Task: estimate the ωB97X-D3(BJ) result for gaseous RuH(PF3)4⁻ (singlet, anion of: hydridotetrakis(trifluorophosphine)ruthenium).
Answer: interatomic distance d(Ru-H) 1.645 Å, center-to-ligand d_min(Ru–P) 2.158 Å, maximum centre-to-ligand Ru–P distance 2.175 Å, smallest hydrogen–ruthenium–phosphorus angle 82 degrees, largest hydrogen–ruthenium–phosphorus bond angle 180 degrees and min ∠P-Ru-P 98 degrees

Q: What does B3LYP-D4/C-PCM with 12 explicit outer waters give for aqueous [CdF2(H2O)4] (octahedral, singlet)?
A: The average first-shell Cd–F distance is 2.232 Å, the average Cd–OH₂ bond length is 2.369 Å, the number of solute–H···OH₂ hydrogen bonds to the outer waters is 8 and the number of hydrogen bonds accepted from outer-sphere water molecules is 7.

Q: What does RPBE give for a 6-atom Ru cluster on bare NiAl(110) (unreacted with the surface) (remark: the same calculation in r2SCAN+rVV10 missed its lab check; a larger cell may hold a lower, longer shape; its magnetic state differs between methods)?
A: The energy of the heaped or upright form less the flat-lying form is 0.62 eV.

Task: estimate the PBEsol on HSE06 geometries result for interstitial O next to interstitial O in α-Al2O3 (R-3c) (charge +2, spin 1, about C1 symmetry, nucleus: O with 1 O at 1.38 Å and 2 Al at 1.83 to 1.87 Å, 3.19 Å from the atom with the most spin).
Answer: isotropic ¹⁷O hyperfine constant A_iso -2.49 MHz, axial component of the ¹⁷O hyperfine tensor, (A∥ − A_iso)/2 -8.89 MHz, ¹⁷O quadrupole coupling constant -17.1 MHz and atomic spin population (Voronoi partitioning) 0.089 electrons

Task: estimate the r²SCAN result for Ta on Ti's site in TiAl3 (I4/mmm).
Answer: QTAIM atomic charge q(Ta) -0.96 e, magnetic moment on the Ta atom 0.0 μ_B, trace of the relaxation volume tensor -0.1 Å^3 and d_min(Ta-Al) 2.72 Å

Task: estimate the ωB97M-V//ωB97X-D3(BJ) result for the gas-phase dissociation MoO(OMe)2⁻ → MoO(OMe) + OCH3⁻ (remark: not checked against measurements).
Answer: fragmentation energy at 0 K 3.48 eV

Task: estimate the r2SCAN+rVV10 result for an isolated slab with 5 metal-atom layers built from bulk ferroelectric Pca21 HfO2 in the (111) orientation (polar axis c, with 5 H2O taken up on each face per 45 Å² cell) (remark: not checked against measurements; some molecules are loosely bound and turn easily; sensitive to the arrangement of H; the k-mesh can miss a band edge).
Answer: bulk-referenced electron affinity (positive polarization face) 0.15 eV and E_vac − E_CBM(bulk) at the negative polar face 3.36 eV

Task: estimate the r²SCAN result for H interstitial in amorphous In-Ga-O (In:Ga = 3:1) (charge -1, as a hydroxyl whose O is bonded to In at 2.21 Å, In at 2.22 Å, with the next O 1.79 Å from H) (remark: a learned potential made the glass; this method's wavenumbers just missed their lab check).
Answer: harmonic vibrational frequency of the O-H stretch 3326 cm⁻¹, O–H bond distance 0.987 Å and QTAIM charge of H 0.61 e

Task: estimate the RPBE on r2SCAN geometries result for a substitutional Hf dopant in molybdenum (Im-3m) (remark: not checked against measurements).
Answer: dissolution energy of Hf, referenced to bulk Hf -0.32 eV

Q: What does LAK on r2SCAN geometries give for a Ga atom (bonded to 4 O; 3.80 Å from the defect) at an O vacancy holding one H (charge -1; as H on metal; the missing O was bonded to 1 Ga and 2 Zn; nearest metals Zn at 1.3 Å, Zn at 1.6 Å, Ga at 1.7 Å, In at 3.1 Å and Zn at 3.5 Å) in low-density non-crystalline InGaZnO4 (mass density 5.24 g/cm³) (remark: such values missed their lab check; a learned potential made the glass; metals trap two of the electrons, and in HSE06 such forms are almost never as stable as charge +1)?
A: The ⁷¹Ga C_Q is -19.7 MHz.

Task: estimate the r2SCAN-D4//ωB97X-D3(BJ) result for the gas-phase oxidative addition MoCp2 + NH3 → MoH(NH2)Cp2 (remark: the same calculation in ωB97M-V missed its lab check on activation energies).
Answer: enthalpy barrier at 298 K with respect to the free reactants on the triplet potential energy surface 126.3 kJ mol⁻¹

Task: estimate the rev-vdW-DF2 result for MoOCl4 adsorbed on Si-terminated tetragonal MoSi2(112) precovered with 12.1 O per nm² (1.24 nm² cell) (remark: this method missed its lab check on clean surfaces; the surface itself rearranges; an adsorbed state may be short-lived; it may split as it lands; the layer has a lower arrangement that the search missed; may include a further rebuilding of the surface; it binds differently on the clean surface).
Answer: adsorption energy relative to that on the clean surface (positive = destabilized) 1.07 eV

Task: estimate the ωB97M-V with measured sublimation enthalpies and rev-vdW-DF2's formation energy of the solid result for the reaction Ni(tmeda)Cl2(g) + 5/6 Si3H8(g) → NiSi2(s) + tmeda(g) + 1/2 SiCl4(g) + 10/3 H2(g) (tmeda: tetramethylethylenediamine) (remark: this method missed its lab check).
Answer: enthalpy of reaction at 298 K -2.06 eV

Q: What does optB88-vdW//rev-vdW-DF2 give for the reaction NbCp(CO)4* → Nb(cyclo[CCHCHCHCH])(CO)4* + H* on Si-terminated NbSi2(10-12) precovered with 15.6 Nb per nm² (2.05 nm² cell) (remark: the same calculation in rev-vdW-DF2 missed its lab check on clean surfaces' barriers; the barrier may be too high, as the path starts above the reactants' lowest state)?
A: The apparent activation barrier, referenced to the gas-phase reactant is -6.74 eV.

Q: What does r2SCAN+rVV10//rev-vdW-DF2 give for the elementary step Si(CH3)3* + * → Si(CH3)2* + CH3* on Ru(0001) (remark: not checked against measurements)?
A: The reaction energy at infinite separation of the adsorbed species is -0.56 eV.

Task: estimate the PBE0-D3(BJ) result for the gas-phase reaction TiF4 + SiH4 → TiHF3 + SiH3F.
Answer: imaginary frequency of the transition state (absolute value) 289 cm⁻¹, Si-H distance of the breaking bond at the TS 1.695 Å, Ti-F distance of the breaking bond at the TS 1.987 Å, forming Ti-H bond length in the transition state 1.808 Å and forming F-Si bond length in the transition state 1.839 Å

Task: estimate the ωB97M-V//ωB97X-D3(BJ) result for gaseous TeBr (name: tellurium monobromide).
Answer: change in cation energy upon geometry optimization from the neutral structure -0.05 eV and anion relaxation energy (E_relaxed − E_neutral geometry) -0.11 eV

Task: estimate the r²SCAN result for wurtzite AlN with Ca on 8.33% of the cation sites and Hf on 8.33% of the cation sites ((0001) film at 0% biaxial strain, one quasi-random Al40Ca4Hf4N48 cell, single domain) (remark: not checked against measurements).
Answer: elastic modulus C11 330 GPa, elastic modulus C12 137 GPa, elastic modulus C13 115 GPa, elastic modulus C33 290 GPa and elastic modulus C44 102 GPa

Q: What does LAK on r2SCAN geometries give for a Ga atom (bonded to 4 O; 2.54 Å from the defect) at an O vacancy (charge +2; the missing O was bonded to 1 In and 2 Ga; nearest metals Ga at 2.1 Å, Ga at 2.3 Å, Ga at 2.5 Å, In at 2.9 Å and Ga at 2.9 Å) in non-crystalline In–Ga–Zn oxide with [In]:[Ga]:[Zn] = 1:4:1 (remark: such values missed their lab check; a learned potential made the glass; the sign means little, as η is near 1)?
A: The ⁷¹Ga C_Q is -7.0 MHz.

Q: What does r2SCAN+rVV10 give for a C atom (bonded to 2 H, C and Ga; C-C 1.53 Å, C-Ga 2.00 Å; one of 2 alike) of intact adsorbed GaEt3 on p(2×2) asymmetric-dimer reconstruction of clean Si(100) (coverage 0.85 per nm²) (remark: at best metastable, as a reacted form is lower)?
A: The shortest C-H bond distance is 1.09 Å, the d_max(C–H) is 1.10 Å and the perpendicular height above the outermost heavy atom of the adsorbate-free substrate is 2.9 Å.

Q: What does B2GP-PLYP-D3(BJ)//ωB97X-D3(BJ) give for the gas-phase dissociative electron attachment e⁻ + Si(GeH3)F3 → Si(GeH3)F2 + F⁻ (remark: not checked against measurements)?
A: The reaction threshold energy from thermochemistry at 0 K is 3.40 eV.

Q: What does HSE06-D3//r2SCAN+rVV10 give for GaMe3 adsorbed on Ge(100)-(2×1), with one OH and one H on each dimer, and every OH on the same side of the row (coverage 0.78 per nm², intact) (remark: not checked against measurements; at best metastable, as a reacted form is lower in r2SCAN+rVV10)?
A: The electronic adsorption energy ΔE_ads, exothermic negative is -1.05 eV.

Q: What does HSE06 give for interstitial Mo in rutile SnO2 (P42/mnm) (remark: the guest may have taken a host atom's site; this charge state isn't settled)?
A: The dNN(Mo–O) at q = +6 is 1.74 Å and the dNN(Mo–O) at q = +5 is 1.83 Å.

Q: What does r²SCAN give for V_O near the Al2O3/Ge(001) interface (1.4 Å into the amorphous Al2O3 from interface 1, the upper (001) face of Ge against Al2O3, at a site bonded to 1 Al + 1 Ge) (remark: one site in one model; one charge is only metastable; includes a wider rearrangement of the stack; not converged with the cell's size; a lower structure may be missing; the same calculation in HSE06 missed its lab check)?
A: The defect level (+2/0) above EV of germanium is -0.16 eV.